Simulation summary

PBEsol predicts that BaHfO2F2 (space group R3m) (remark: doubtful: it includes the strain energy of another functional's geometry) has a ΔE_f of -3.47 eV atom⁻¹.